First-principles data

With RPBE + Boltzmann transport with electron-phonon scattering, we obtain for L12 ZrPt3 (space group Pm-3m) (remark: the same calculation in r2SCAN missed its lab check) an intrinsic (phonon-limited) resistivity ρ at 295 K of 12.2 μΩ-cm and an electron mean free path at 295 K, ρλ/ρph of 49.9 nm.

With r²SCAN + Boltzmann transport with electron-phonon scattering, we obtain for MgCuSn (space group F-43m) (remark: this method missed its lab check) an intrinsic (phonon-limited) resistivity ρ at 295 K of 5.77 μΩ-cm and an electron mean free path at 295 K, ρλ/ρph of 18.5 nm.

Calculations on Ge2Sc (space group No. 63) (c < a < b setting) with r²SCAN + Boltzmann transport with electron-phonon scattering (remark: this method missed its lab check) yield an a-axis phonon-limited resistivity at 295 K of 19.2 μΩ-cm, a ρph along the b axis at 295 K of 31.7 μΩ-cm, a phonon-limited electrical resistivity along c at 295 K of 13.4 μΩ-cm, an electron-phonon resistivity ρe-ph at 295 K (inverse of the orientationally averaged conductivity) of 18.9 μΩ-cm and an electron mean free path at 295 K, ρλ/ρph of 6.65 nm.

Calculations on Ni3Sn (space group No. 59) (a < b setting) with PBEsol + Boltzmann transport (remark: the same calculation in r2SCAN missed its lab check) yield an a-axis phonon-limited resistivity at 295 K of 6.49 μΩ-cm, a ρph along the b axis at 295 K of 8.97 μΩ-cm, a phonon-limited electrical resistivity along c at 295 K of 7.20 μΩ-cm and an average electrical resistivity over crystal directions at 295 K, phonon scattering only of 7.42 μΩ-cm.

Calculations on CsCl-type AlIr with r²SCAN + Boltzmann transport with electron-phonon scattering (remark: this method missed its lab check) yield an intrinsic (phonon-limited) resistivity ρ at 295 K of 3.15 μΩ-cm and an electron mean free path at 295 K, ρλ/ρph of 76.2 nm.

Calculations on NbS (space group No. 187) with PBEsol + Boltzmann transport (remark: the same calculation in r2SCAN missed its lab check) yield an a-axis phonon-limited resistivity at 295 K of 19.9 μΩ-cm, a phonon-limited electrical resistivity along c at 295 K of 11.1 μΩ-cm and an average electrical resistivity over crystal directions at 295 K, phonon scattering only of 15.8 μΩ-cm.

Calculations on Ir2P (space group No. 225) with PBEsol + Boltzmann transport with electron-phonon scattering (remark: the same calculation in r2SCAN missed its lab check; the lattice has imaginary phonons at 295 K in one or more functionals) yield an intrinsic (phonon-limited) resistivity ρ at 295 K of 4.20 μΩ-cm and an electron mean free path at 295 K, ρλ/ρph of 21.7 nm.

With r²SCAN + SOC + Boltzmann transport, we obtain for Heusler Rh2CuSn (space group Fm-3m) (remark: the same calculation in r2SCAN missed its lab check) an intrinsic (phonon-limited) resistivity ρ at 295 K of 4.84 μΩ-cm, an intrinsic (phonon-limited) resistivity ρ at 373 K of 6.18 μΩ-cm and an intrinsic (phonon-limited) resistivity ρ at 673 K of 11.1 μΩ-cm.

Calculations on C14 Be2Re with RPBE + Boltzmann transport (remark: the same calculation in r2SCAN missed its lab check) yield an a-axis phonon-limited resistivity at 295 K of 19.2 μΩ-cm, a phonon-limited electrical resistivity along c at 295 K of 13.3 μΩ-cm and an average electrical resistivity over crystal directions at 295 K, phonon scattering only of 16.7 μΩ-cm.

Calculations on γ-TiH (space group P42/mmc) with RPBE + Boltzmann transport with electron-phonon scattering (remark: the same calculation in r2SCAN missed its lab check; the lattice has imaginary phonons at 295 K in one or more functionals) yield an a-axis phonon-limited resistivity at 295 K of 60.9 μΩ-cm, a phonon-limited electrical resistivity along c at 295 K of 20.4 μΩ-cm, an electron-phonon resistivity ρe-ph at 295 K (inverse of the orientationally averaged conductivity) of 36.7 μΩ-cm and an electron mean free path at 295 K, ρλ/ρph of 3.91 nm.

Calculations on L12 Ag3In with PBEsol + Boltzmann transport (remark: the same calculation in r2SCAN missed its lab check) yield an intrinsic (phonon-limited) resistivity ρ at 295 K of 5.06 μΩ-cm, an intrinsic (phonon-limited) resistivity ρ at 373 K of 6.44 μΩ-cm and an intrinsic (phonon-limited) resistivity ρ at 673 K of 11.7 μΩ-cm.

With r²SCAN + Boltzmann transport with electron-phonon scattering, we obtain for BaCu2Ga (space group No. 166) (remark: this method missed its lab check) an a-axis phonon-limited resistivity at 295 K of 15.2 μΩ-cm, a phonon-limited electrical resistivity along c at 295 K of 139 μΩ-cm, an electron-phonon resistivity ρe-ph at 295 K (inverse of the orientationally averaged conductivity) of 21.7 μΩ-cm and an electron mean free path at 295 K, ρλ/ρph of 5.85 nm.

With r²SCAN + Boltzmann transport with electron-phonon scattering, we obtain for Heusler Ag2InLi (remark: this method missed its lab check) an intrinsic (phonon-limited) resistivity ρ at 295 K of 7.35 μΩ-cm and an electron mean free path at 295 K, ρλ/ρph of 12.9 nm.

Calculations on B3Nb2 (space group No. 63) with RPBE + Boltzmann transport (remark: the same calculation in r2SCAN missed its lab check) yield an a-axis phonon-limited resistivity at 295 K of 12.4 μΩ-cm, a ρph along the b axis at 295 K of 16.7 μΩ-cm, a phonon-limited electrical resistivity along c at 295 K of 9.06 μΩ-cm and an average electrical resistivity over crystal directions at 295 K, phonon scattering only of 12.0 μΩ-cm.

With PBEsol + Boltzmann transport, we obtain for MgPPd5 (space group No. 123) (remark: the same calculation in r2SCAN missed its lab check) an a-axis phonon-limited resistivity at 295 K of 13.6 μΩ-cm, a phonon-limited electrical resistivity along c at 295 K of 9.14 μΩ-cm and an average electrical resistivity over crystal directions at 295 K, phonon scattering only of 11.7 μΩ-cm.

Calculations on LiPd2Sn (space group Fm-3m) with RPBE + Boltzmann transport (remark: the same calculation in r2SCAN missed its lab check; the lattice has imaginary phonons at 295 K in one or more functionals) yield an intrinsic (phonon-limited) resistivity ρ at 295 K of 10.2 μΩ-cm, an intrinsic (phonon-limited) resistivity ρ at 373 K of 13.0 μΩ-cm and an intrinsic (phonon-limited) resistivity ρ at 673 K of 23.6 μΩ-cm.

Calculations on B19 IrW with r²SCAN + SOC + Boltzmann transport (remark: the same calculation in r2SCAN missed its lab check) yield an a-axis phonon-limited resistivity at 295 K of 15.6 μΩ-cm, a ρph along the b axis at 295 K of 12.9 μΩ-cm, a phonon-limited electrical resistivity along c at 295 K of 13.8 μΩ-cm and an average electrical resistivity over crystal directions at 295 K, phonon scattering only of 14.0 μΩ-cm.

With r²SCAN + Boltzmann transport, we obtain for CsCl-type RuSc (remark: this method missed its lab check) an intrinsic (phonon-limited) resistivity ρ at 295 K of 6.70 μΩ-cm, an intrinsic (phonon-limited) resistivity ρ at 373 K of 8.68 μΩ-cm and an intrinsic (phonon-limited) resistivity ρ at 673 K of 16.0 μΩ-cm.

Calculations on Ti5Si3 (space group P63/mcm) with PBEsol + Boltzmann transport (remark: the same calculation in r2SCAN missed its lab check) yield an a-axis phonon-limited resistivity at 295 K of 58.6 μΩ-cm, a phonon-limited electrical resistivity along c at 295 K of 28.8 μΩ-cm and an average electrical resistivity over crystal directions at 295 K, phonon scattering only of 43.6 μΩ-cm.

Calculations on B2 CuPd (space group No. 221) with RPBE + Boltzmann transport with electron-phonon scattering (remark: the same calculation in r2SCAN missed its lab check) yield an intrinsic (phonon-limited) resistivity ρ at 295 K of 4.44 μΩ-cm and an electron mean free path at 295 K, ρλ/ρph of 22.8 nm.

With r²SCAN + Boltzmann transport with electron-phonon scattering, we obtain for ScNi2 (space group Fd-3m) (remark: this method missed its lab check) an intrinsic (phonon-limited) resistivity ρ at 295 K of 26.7 μΩ-cm and an electron mean free path at 295 K, ρλ/ρph of 5.23 nm.

Calculations on LiRhGa2 (space group Fm-3m) with RPBE + Boltzmann transport with electron-phonon scattering (remark: the same calculation in r2SCAN missed its lab check) yield an intrinsic (phonon-limited) resistivity ρ at 295 K of 21.3 μΩ-cm and an electron mean free path at 295 K, ρλ/ρph of 3.80 nm.

Calculations on AuIn2 (space group No. 225) with PBEsol + Boltzmann transport (remark: the same calculation in r2SCAN missed its lab check) yield an intrinsic (phonon-limited) resistivity ρ at 295 K of 7.58 μΩ-cm, an intrinsic (phonon-limited) resistivity ρ at 373 K of 9.63 μΩ-cm and an intrinsic (phonon-limited) resistivity ρ at 673 K of 17.3 μΩ-cm.

With RPBE + Boltzmann transport, we obtain for AlLi2Rh (space group No. 216) (remark: the same calculation in r2SCAN missed its lab check) an intrinsic (phonon-limited) resistivity ρ at 295 K of 7.61 μΩ-cm, an intrinsic (phonon-limited) resistivity ρ at 373 K of 9.98 μΩ-cm and an intrinsic (phonon-limited) resistivity ρ at 673 K of 18.9 μΩ-cm.

Calculations on B2 OsSi with r²SCAN + SOC + Boltzmann transport (remark: the same calculation in r2SCAN missed its lab check) yield an intrinsic (phonon-limited) resistivity ρ at 295 K of 6.69 μΩ-cm, an intrinsic (phonon-limited) resistivity ρ at 373 K of 8.57 μΩ-cm and an intrinsic (phonon-limited) resistivity ρ at 673 K of 15.3 μΩ-cm.

With PBEsol + Boltzmann transport, we obtain for D0a MoNi3 (a < b setting) (remark: the same calculation in r2SCAN missed its lab check) an a-axis phonon-limited resistivity at 295 K of 44.6 μΩ-cm, a ρph along the b axis at 295 K of 9.67 μΩ-cm, a phonon-limited electrical resistivity along c at 295 K of 60.2 μΩ-cm and an average electrical resistivity over crystal directions at 295 K, phonon scattering only of 21.1 μΩ-cm.

With r²SCAN + Boltzmann transport with electron-phonon scattering, we obtain for AuCu3-type YTl3 (space group Pm-3m) (remark: this method missed its lab check) an intrinsic (phonon-limited) resistivity ρ at 295 K of 17.2 μΩ-cm and an electron mean free path at 295 K, ρλ/ρph of 6.77 nm.

Calculations on AuCu3-type Ga3Sc with r²SCAN + Boltzmann transport with electron-phonon scattering (remark: this method missed its lab check) yield an intrinsic (phonon-limited) resistivity ρ at 295 K of 12.5 μΩ-cm and an electron mean free path at 295 K, ρλ/ρph of 7.35 nm.

With RPBE + Boltzmann transport with electron-phonon scattering, we obtain for CrB-type SrGe (space group Cmcm) (axes c < a < b) (remark: the same calculation in r2SCAN missed its lab check) an a-axis phonon-limited resistivity at 295 K of 39.9 μΩ-cm, a ρph along the b axis at 295 K of 93.3 μΩ-cm, a phonon-limited electrical resistivity along c at 295 K of 22.9 μΩ-cm, an electron-phonon resistivity ρe-ph at 295 K (inverse of the orientationally averaged conductivity) of 37.7 μΩ-cm and an electron mean free path at 295 K, ρλ/ρph of 8.79 nm.

With r²SCAN + SOC + Boltzmann transport, we obtain for delta-Al3Pd2 (remark: the same calculation in r2SCAN missed its lab check) an a-axis phonon-limited resistivity at 295 K of 5.64 μΩ-cm, a phonon-limited electrical resistivity along c at 295 K of 8.04 μΩ-cm and an average electrical resistivity over crystal directions at 295 K, phonon scattering only of 6.27 μΩ-cm.

With r²SCAN + Boltzmann transport with electron-phonon scattering, we obtain for Ru3Al2B2 (space group Cmmm) (axes c < a < b) (remark: this method missed its lab check; the phonons aren't converged) an a-axis phonon-limited resistivity at 295 K of 38.4 μΩ-cm, a ρph along the b axis at 295 K of 87.0 μΩ-cm, a phonon-limited electrical resistivity along c at 295 K of 34.6 μΩ-cm, an electron-phonon resistivity ρe-ph at 295 K (inverse of the orientationally averaged conductivity) of 45.1 μΩ-cm and an electron mean free path at 295 K, ρλ/ρph of 3.12 nm.

With r²SCAN + Boltzmann transport with electron-phonon scattering, we obtain for Ag2Sc (space group No. 139) (remark: this method missed its lab check) an a-axis phonon-limited resistivity at 295 K of 8.81 μΩ-cm, a phonon-limited electrical resistivity along c at 295 K of 9.61 μΩ-cm, an electron-phonon resistivity ρe-ph at 295 K (inverse of the orientationally averaged conductivity) of 9.07 μΩ-cm and an electron mean free path at 295 K, ρλ/ρph of 18.1 nm.